Calculated properties

rev-vdW-DF2 run on Pb4TeSe3, sheet (remark: doubtful: the cell and its end members may not have kept one structure) finished: alloy formation energy referenced to the corresponding PbSe and PbTe sheets = 18.81 meV/atom
revPBE run on Pb2TeSe, 2D sheet (remark: doubtful: it includes the strain energy of another functional's geometry) finished: alloy formation energy referenced to the corresponding PbSe and PbTe sheets = 18.58 meV/atom